When an O atom (bonded to 1 In, 2 Ga and 1 Zn; 2.89 Å from the defect) at interstitial H (charge -1; as a hydroxyl; nearest metals Ga at 2.3 Å, Zn at 2.4 Å, In at 2.6 Å, Zn at 2.9 Å and In at 3.0 Å) in reduced-density amorphous InGaZnO4 (ρ = 4.75 g cm⁻³) is calculated with r2SCAN (remark: not checked against measurements; a learned potential made the glass; metals trap two of the electrons, and in HSE06 such forms are almost never as stable as charge +1; without the cell's charged background, about 0.2 eV higher per unit of positive charge; with the core hole its sign may differ), the initial-state contribution to the O 1s binding energy shift from the average over O atoms in the defect-free film is 0.60 eV and the initial-state oxygen 1s core-electron binding energy minus that of the same atom without the defect is -0.05 eV.